DFT results

formula; case; functional; remark; polarization reversal barrier [meV per formula unit]
Pca2₁ ZrO₂ with 6.25% Ca on cation sites, compensated by vacancies on 3.12% of O sites; (001) film, in-plane biaxial strain +2%, a single quasi-random Zr₃₀Ca₂O₆₂ configuration, best (lowest) unconstrained path found for reversing P in 32 f.u.; r²SCAN+rVV10; "not checked against measurements; the polar phase is strongly distorted; its saddle is one of uniform reversal"; 19.6
polar orthorhombic (Pca21) HfO2 with Lu on 6.25% of the cation sites and compensating vacancies on 1.56% of the O sites; (001) film at -2% biaxial strain, one quasi-random Hf30Lu2O63 cell, lowest unconstrained path found for polarization reversal in 32 formula units; DFT-LDA; "not checked against measurements; the path passes a structure below both polar states"; 31.0